{"formula": "TaRuSb", "sg": "F-43m", "xc": "r²SCAN", "maximum longitudinal piezoelectric stress coefficient [C/m2]": 1.33, "maximum longitudinal piezoelectric strain coefficient [pC/N]": 8.4, "maximum longitudinal piezoelectric voltage coefficient [mV m/N]": 30.0, "maximum shear piezoelectric coefficient [pC/N]": 14.5, "hydrostatic piezoelectric coefficient d_h [pC/N]": 0.0, "maximum electromechanical coupling coefficient k_t² [%]": 2.2}
{"formula": "Rb2S3", "sg": "Cmc21", "xc": "GGA-PBEsol", "maximum longitudinal piezoelectric stress coefficient [C/m2]": 0.10, "maximum longitudinal piezoelectric strain coefficient [pC/N]": 4.4, "maximum longitudinal piezoelectric voltage coefficient [mV m/N]": 63.4, "maximum shear piezoelectric coefficient [pC/N]": 13.2, "hydrostatic piezoelectric coefficient d_h [pC/N]": 2.7, "maximum electromechanical coupling coefficient k_t² [%]": 0.5}
{"formula": "CdZn4O5", "sg": "Cmc21, orthorhombic", "xc": "r²SCAN", "maximum longitudinal piezoelectric stress coefficient [C/m2]": 1.48, "maximum longitudinal piezoelectric strain coefficient [pC/N]": 17.6, "maximum longitudinal piezoelectric voltage coefficient [mV m/N]": 134.3, "maximum shear piezoelectric coefficient [pC/N]": 23.0, "hydrostatic piezoelectric coefficient d_h [pC/N]": 1.4, "maximum electromechanical coupling coefficient k_t² [%]": 11.1}
{"formula": "Ag2BeSnSe4", "sg": "I-4, tetragonal", "xc": "r2SCAN+rVV10", "maximum longitudinal piezoelectric stress coefficient [C/m2]": 0.32, "maximum longitudinal piezoelectric voltage coefficient [mV m/N]": 90.2, "hydrostatic piezoelectric coefficient d_h [pC/N]": 0.0, "maximum electromechanical coupling coefficient k_t² [%]": 1.1, "largest thin-film transverse piezoelectric coefficient e31,f [C/m2]": 0.43}